First-principles data

Within transition-state theory on optB88-vdW//r2SCAN+rVV10, the reaction [C6H14Si]H* + RuO4 → [C6H14Si]ORuO2(OH)* at a full inhibitor layer of butyl(dimethylamino)dimethylsilane (bound by SiMe2(nBu)(NMe2) + H* → SiC6H15* + C2H7N; 2.1 per nm²) on amorphous SiO2 with 4.1 OH per nm² (1.45 nm² cell, gas at 10 Pa) (remark: not checked against measurements; one patch of a glass that a learned potential made; the product can fall back, so it assumes a further step that takes 1 s; the slab has a lower form; with estimated vibrations) is found to have a log10 of the net rate per site in s⁻¹, ignoring competing reactions (150 °C) of -3.1, a log10 of the net rate per site in s⁻¹, ignoring competing reactions (250 °C) of -3.1 and a log10 of the net rate per site in s⁻¹, ignoring competing reactions (350 °C) of -4.5.
the gas-phase dissociative ionization e⁻ + CF3CHFCF3 → CF3CHCF3⁺ (rearranged) + F + 2 e⁻ (parent molecule: 1,1,1,2,3,3,3-heptafluoropropane) was studied in PBE0-D3(BJ)//ωB97X-D3(BJ), where its thermochemical threshold energy at 0 K equals 13.84 eV.